DFT results

| Compound | Symmetry | System | Functional | Remark | Result |
|---|---|---|---|---|---|
| Li2TiN2 | P-3m1, no. 164 | - | r²SCAN | - | V/N 8.8 Å³ per atom |
| Ga7AlAs8 | F-43m, no. 216 | cadmium substitutional on aluminum (Cd_Al) | a hydrogen-like model (on r²SCAN's band mass) | a hydrogen-like estimate | acceptor energy level EA measured from the top of the valence band 0.04 eV; deepest defect transition level, from the nearer of the VBM and CBM 0.04 eV |
| holmium tritelluride (HoTe3) | Cmcm, no. 63 | - | r²SCAN+rVV10 | - | shear elastic modulus 26 GPa; Young's modulus 65 GPa |
| Te2SeO7 | Pmn21 | - | HSE06 | - | calculated smallest direct gap 4.62 eV |
| L10 NiPt | - | (1 0 1) slab | r²SCAN | - | ΔE_H2O* (r2SCAN) -0.55 eV; ΔE_NH3* (r2SCAN) -0.92 eV; ΔEad(H2O) − ΔEad(NH3) from DFT with r²SCAN 0.365 eV |
| HfTi3 | P63/mmc, no. 194 | - | r²SCAN | - | shear elastic modulus 53 GPa; Young's modulus 137 GPa |
| Sc4NiCuSi6 | Fmm2 | - | r²SCAN | - | V/N 16.3 Å³ per atom |
| TbBiSe3 | Pnma, no. 62 | neutral missing selenium atom (v_Se) | r²SCAN+rVV10 | 4f moments left out | total magnetic moment difference (cell with one vacancy minus perfect cell) 0.00 μB |
| Mg(ClO3)2·2H2O | P21/c, no. 14 | - | HSE06 | - | calculated smallest direct gap 7.40 eV |
| Zn8Ge8Sb15As | C2, no. 5 | - | HSE06 | - | calculated energy band gap 0.46 eV |
| K2(H3PO4)(SeO4) | Pc | (010) surface | r²SCAN | perhaps lowered by a distortion | surface energy γ 0.55 J m-2 |
| KAgPS3 | C2/m | - | r²SCAN+rVV10 | - | shear elastic modulus 11 GPa; Young's modulus 28 GPa |
| NiSb7As24Te48 | P1, no. 1 | - | r²SCAN+rVV10 | - | maximum atomic magnetic moment μ_max 0.74 μB; volume magnetization μ0M 0.00 T; E(lowest non-FM order) − E(FM) -1 meV per magnetic atom |
| Magnéli phase V7O13 | - | - | r²SCAN+U+rVV10 | - | ρ 4.70 g cm⁻³; ΔE vs. competing phases 4 meV per atom |
| MgTe | F-43m | - | HSE06 with spin-orbit coupling where it matters, averaged at 300 K, over all directions | - | average effective mass of holes with the HSE06 hybrid functional 0.93 m₀ |
| IrIn3 | P42/mnm | - | r²SCAN+rVV10 | - | ρ 10.05 g cm⁻³; ΔE vs. competing phases 17 meV per atom; E_coh 4.13 eV atom⁻¹; DOS at EF 0.18 per eV per atom |